Computed values

According to r2SCAN, a Si dangling bond (backed by two O and one Si) with added NH2 near the interface of SiO2 on Si(110) (1.4 Å into the amorphous SiO2 from interface 1) (remark: one site in one model; the site was built around H, so may be tight; a lower structure may be missing; not checked against measurements) has a NH2-radical binding energy (bound if >0), q = 0 before and after binding of 4.41 eV, a binding energy (positive if bound) relative to a free NH2 radical (Fermi level at the VBM of Si) of 4.12 eV, a binding energy (positive if bound) relative to a free NH2 radical (Fermi level at mid-gap of Si) of 4.41 eV and a binding energy (positive if bound) relative to a free NH2 radical (Fermi level at the CBM of Si) of 4.41 eV.
At the HSE06 level, a Si dangling bond (backed by three C) with added NH2 near the interface of SiO2 on the polar faces of 4H-SiC (0.8 Å into the 4H-SiC from interface 1, the Si face, (0001), of 4H-SiC against SiO2) (remark: one site in one model; the site was built around H, so may be tight; a lower structure may be missing; the passivant also bonds to other atoms; not checked against measurements) shows a NH2-radical binding energy (bound if >0), q = 0 before and after binding of 3.42 eV, a binding energy (positive if bound) relative to a free NH2 radical (Fermi level at the VBM of 4H-SiC) of 1.70 eV, a binding energy (positive if bound) relative to a free NH2 radical (Fermi level at mid-gap of 4H-SiC) of 3.27 eV and a binding energy (positive if bound) relative to a free NH2 radical (Fermi level at the CBM of 4H-SiC) of 3.34 eV.